Computed values

| formula | space group | case | method | remark | result | measured |
|---|---|---|---|---|---|---|
| Co<sub>6</sub>Fe<sub>4</sub>NiPt | Fmm2, No. 42 | - | GGA-PBE | - | density of states within about 0.4 eV of the Fermi level 1.136 states/eV per atom; spin polarisation near the Fermi level -46.26 %; largest spin moment on one atom 2.576 μB | - |
| beta-Sn (1 1 0) surface | I4<sub>1</sub>/amd, No. 141 | thickness t = 10.3 Å | GGA-PBEsol | - | work function 4.26 eV | Sn (β (white), I41/amd): work function = 4.42 eV (photoelectric) |
| Cl<sub>6</sub>CuLi<sub>5</sub> | P3m1, No. 156 | Mg<sub>Li</sub> (site 2 of 5), 1 out of 15 | DFT-LDA | doubtful: it includes the strain energy of another functional's geometry | substitution energy 2.83 eV | - |
| B1 AsLa (0 0 1) surface | - | thickness t = 12.2 Å | GGA-PBEsol | - | mean distance to the nearest neighbour 3.000 Å; distance between the film's outermost nuclei 9.107 Å; shortest distance between two atoms 2.973 Å | - |
| GaAlNP | P3m1 | (11-20) surface, 7.1 Å film | HSE | - | electron affinity 3.94 eV | - |
| SnGeSe2 | R3m | (11-20) surface, 6.2 Å film | GGA-PBE | - | ionization energy 4.68 eV | - |
| CoRuSb<sub>2</sub>Si<sub>2</sub> | R3m, No. 160 | V<sub>Ru</sub><sup>0</sup>, 24-atom simulation cell | GGA-PBEsol | - | mean outward shift of the defect site's first shell of neighbours -0.040 Å; largest shift of a host atom 0.640 Å | - |
| Cu<sub>2</sub>P<sub>2</sub>Zr | P-3m1, No. 164 | - | PET-MAD-S 1.6 (machine-learned potential) | - | formation energy -0.76 eV/atom | - |
| CO<sub>2</sub> | Ima2, No. 46 | P<sub>O</sub> (site 2 of 3), with 4.17% phosphorus | GGA-PBEsol | - | lattice constant a 8.650 Å; lattice constant b 6.630 Å; lattice constant c 4.037 Å; mean distance from the doped site to its 2 nearest neighbours 1.860 Å; change in volume per atom 4.230 % | - |
| NaPSr | P-62m, No. 189 | - | GGA-PBEsol | doubtful | static dielectric constant 17.9 | - |
| SSb<sub>4</sub>Se<sub>2</sub>Te<sub>3</sub> | Cm, No. 8 | - | r2SCAN+D3(BJ) | - | mean spacing of the layers 9.956 Å | - |
| Hf<sub>2</sub>Pd (1 0 0) surface | I4/mmm, No. 139 | thickness t = 6.5 Å | r2SCAN+D3(BJ) | - | density of states within about 0.2 eV of the Fermi level 0.592 states/eV per atom | - |
| Ge<sub>2</sub>HfO<sub>16</sub>SiSn<sub>4</sub> | Fmmm, No. 69 | V<sub>Sn</sub><sup>0</sup> (site 1 of 2), 24-atom simulation cell | GGA-PBE | - | mean outward shift of the defect site's first shell of neighbours 0.102 Å; largest shift of a host atom 0.262 Å | - |
| AlGa<sub>2</sub>N<sub>3</sub> | Imm2, No. 44 | - | GGA-PBE | - | lattice constant a 3.183 Å; lattice constant b 9.548 Å; lattice constant c 4.495 Å; density 5.068 g/cm³; mean distance to the nearest neighbour 1.924 Å; shortest distance between two atoms 1.899 Å | - |
| FeSi-type AuBe (0 0 1) surface | - | thickness t = 4.7 Å | GGA-PBE | doubtful: it includes the strain energy of another functional's geometry | surface energy 1.10 J/m2 | - |
| SSe<sub>3</sub>SnTi | - | Cl<sub>S</sub> in a sheet, 1 out of 6 | GGA-PBEsol | doubtful | work function 5.78 eV | - |